First-principles data

tetragonal InPt2Sc3 [P4/mmm] was studied in revTPSS (remark: doubtful: it includes the strain energy of another functional's geometry), where its E_form equals -0.93 eV/atom. Within OFR2, tetragonal ordered ScIn0.8Ga0.2 [P4/mmm] (remark: doubtful: it includes the strain energy of another functional's geometry) is found to have an E_form of -0.52 eV/atom. MgAgCl3 [P-31m] was studied in HSE06 (remark: doubtful: it relaxed to a cell whose proportions differ from the given one's by over 8%), where its E_form equals -1.41 eV/atom. rhombohedral GdBaS2 [R-3m] was studied in PBEsol, where its E_form equals -2.15 eV/atom. Within SCAN, monoclinic ordered Hf0.5Ti0.5VN [Pm] (remark: doubtful: it includes the strain energy of another functional's geometry) is found to have an E_form of -1.18 eV/atom. hexagonal LuTlTe2 [P6_3/mmc] was studied in r2SCAN, where its E_form equals -1.17 eV/atom. Mn2Au5Si [Pbam] was studied in PBEsol, where its E_form equals 0.03 eV/atom. Within mBEEF, tetragonal NiCuZr4 [I422] is found to have an E_form of -0.24 eV/atom. rhombohedral Au7Nb6 [R-3m] was studied in r2SCAN+rVV10, where its E_form equals 0.09 eV/atom. tetragonal In3Pd4 [I4/mmm] was studied in PBEsol, where its E_form equals -0.40 eV/atom. Within GAM, rhombohedral Y5SeP4 [R-3m] (remark: doubtful: it includes the strain energy of another functional's geometry) is found to have an E_form of -1.14 eV/atom. tetragonal Al4Ni2CoW [P4/mmm] was studied in LAK (remark: doubtful: it includes the strain energy of another functional's geometry), where its E_form equals -0.31 eV/atom. monoclinic Sn2HfS6 [C2/m] was studied in rev-vdW-DF2, where its E_form equals -0.88 eV/atom. monoclinic TiSiO4 [P2_1] was studied in HSE06, where its E_form equals -3.07 eV/atom. Within HSE06, rhombohedral Al2Zn3S5Se [R3] is found to have an E_form of -1.03 eV/atom. Sr3WO6 [C2/m] was studied in r2SCAN, where its E_form equals -2.99 eV/atom. Within vdW-DF, ZnAl2S4 [P-3m1] (remark: doubtful: it includes the strain energy of another functional's geometry) is found to have an E_form of -1.10 eV/atom. tetragonal AlIn2Sc4N7 [I4mm] was studied in MACE-MPA-0 (machine-learned potential), where its E_form equals -1.15 eV/atom. hexagonal SbSeBr [P6_3mc] was studied in MS1 (remark: doubtful: it includes the strain energy of another functional's geometry), where its E_form equals -0.41 eV/atom. Within SevenNet-0 (machine-learned potential), orthorhombic Ga5Ni2Ba [Immm] is found to have an E_form of -0.43 eV/atom. Within BEEF-vdW, CuZnGaSe3 [Cc] (remark: doubtful: it includes the strain energy of another functional's geometry) is found to have an E_form of -0.54 eV/atom. In2Fe2STe3 [P3m1] was studied in r2SCAN+D3(BJ), where its E_form equals -0.10 eV/atom. Within HSE06, monoclinic Co2Lu2Y2Mg3 [C2/m] (ordered, space group C2/m, 75% unlike pairs) (remark: doubtful: it includes the strain energy of another functional's geometry) is found to have an E_form of -0.03 eV/atom. tetragonal ordered In0.2Al0.8As0.8Sb0.2 [I-4m2] was studied in vdW-DF3-opt1, where its E_form equals -0.36 eV/atom.